Calculated properties

LaBN [Cmcm] was studied in r2SCAN meta-GGA, where its net moment equals 0.0 μB per atom.
Within r2SCAN meta-GGA, Zn5Fe3 [Cmmm] is found to have a net moment of 0.9 μB per atom.
Within r2SCAN+rVV10, ordered MgTe0.75Se0.25 [P-43m] is found to have a net moment of 0.0 μB per atom.
Within r2SCAN+U, rock-salt CaO [Fm-3m] is found to have a net moment of 0.0 μB per atom.
Ag5Li8 γ-brass was studied in r2SCAN meta-GGA, where its net moment equals 0.0 μB per atom.
Within DFT (PBEsol), Sr2Pt4In3 [Cmce] is found to have a net moment of 0.0 μB per atom.
YAgCd2 [Cmcm] was studied in r2SCAN+rVV10, where its net moment equals 0.0 μB per atom.
Within r2SCAN+rVV10, Mg3Te2Se [Cc] is found to have a net moment of 0.0 μB per atom.
Within r2SCAN+rVV10, CZTSe [I-42m] is found to have a net moment of 0.0 μB per atom.
Rb2LiSbCl6 [Fm-3m] was studied in r2SCAN+rVV10, where its net moment equals 0.0 μB per atom.
Within r2SCAN meta-GGA, Rh2Sc3Y2 [C2/c] is found to have a net moment of 0.0 μB per atom.
rock-salt MnO [Fm-3m] was studied in r2SCAN meta-GGA, where its net moment equals 0.0 μB per atom.